First-principles data

Compound  System  Functional  Remark  Mean length of the C-Pt bonds to the surface [Å]  Mean Bader charge of a molecule's largest adsorbed fragment [e]  Change in the cell's dipole moment from the uninhibited surface (positive if its positive end points outward) [e Å]
clean Pt(111)  full inhibitor layer of butylphosphonic acid (bound by BuPO3H2 → PC4H10O3* + ½ H2), 1.67 nm² cell, 4.8 molecules per nm²  r2SCAN+rVV10  the full layer is bonded otherwise than a lone molecule  2.07  -0.02  -0.55